HSE06 gives Sb5AlN3As3 in P3m1 (remark: doubtful: it includes the strain energy of another functional's geometry) an energy of formation of 0.4 eV per atom. MACE-MPA-0 (machine-learned potential) gives alpha-CaF2 (-3% (110) biaxial strain) an energy relative to the unstrained cell of 10.34 meV/atom and a mean in-plane stress, positive in tension of -4.183 GPa. r²SCAN gives Cs2RbKCd4P4 in C2/m (-1% biaxial strain in the (010) plane) a hole mass (harmonic mean over directions) of 0.141 m_e, an energy relative to the unstrained cell of 1.535 meV/atom and a mean in-plane stress, positive in tension of -0.674 GPa. r²SCAN predicts that CuSbSn in R-3m (remark: doubtful: it includes the strain energy of another functional's geometry) has an energy of formation of 0.1 eV per atom. sX-LDA gives SnZnRb2Te4 in I-42m (uniaxial [001] strain of -1.5%) a calculated band gap of 1.3 eV. HSE06 predicts that MnNiS2O8 in P-3m1 has a net moment of 0.6 μB per atom. r²SCANh gives As2STe2 in P2/m a calculated band gap of 0.6 eV. PBEsol predicts that Sc2SrS4 in I422 has a mean electron mass of 0.82 electron masses.